{"compound": "Sn₂ZrPtS₄Se₄", "system": "neutral Sn antisite on the Se site (SnSe) (next to 1 Pt and 2 Sn) in a sheet, supercell size: 36 atoms", "method": "PBEsol", "remark": "doubtful", "IP [eV]": 5.73}